Simulation summary

DFT (r2SCAN) gives KMnBiCl6 [P312] a largest spin moment on one atom of 4.533 μB.
hybrid DFT (HSE06) predicts that rhombohedral FeInB$_{2}$O$_{6}$ [R-3, rhombohedral] (spins up-up-down) has a largest spin moment on one atom of 4.284 μB and an energy relative to the parallel start of -5.187 meV per Fe atom.
DFT (r2SCAN) predicts that monoclinic HgMnF$_{2}$ [C2/m, monoclinic] (+3% biaxial strain in the (001) plane, other dimensions held) has a largest spin moment on one atom of 4.618 μB.
HLE17 gives cubic Al$_{4}$CoCdO$_{8}$ [F-43m, cubic] a largest spin moment on one atom of 2.627 μB.
DFT (LDA) gives trigonal NiYKCl$_{6}$ [P312, trigonal] a largest spin moment on one atom of 1.427 μB.
hybrid DFT (HSE06) gives tetragonal OsCs$_{2}$Cl$_{2}$Br$_{4}$ [I4/mmm, tetragonal] a largest spin moment on one atom of 1.646 μB.
DFT-PBEsol gives tetragonal RhK$_{2}$CsO$_{2}$ [I4/mmm, tetragonal] (+1% biaxial strain in the (001) plane) a largest spin moment on one atom of 1.296 μB, an energy relative to the unstrained cell of 0.611 meV/atom and a mean in-plane stress, positive in tension of 0.483 GPa.
TASK gives tetragonal MnKCsCl$_{4}$Br$_{2}$ [I-4m2, tetragonal] a largest spin moment on one atom of 3.404 μB.